According to rev-vdW-DF2, InAsS3 in Cmc21 has a heat of formation of -0.37 eV atom⁻¹.

At the r2SCAN meta-GGA level, alpha-stannous pyrophosphate in P21/c shows a heat of formation of -2.04 eV atom⁻¹.

At the r2SCAN meta-GGA level, Fe3Ga2 in R-3m shows a heat of formation of -0.06 eV atom⁻¹.

At the r2SCAN+rVV10 level, HfHg in P4/nmm shows a heat of formation of -0.12 eV atom⁻¹.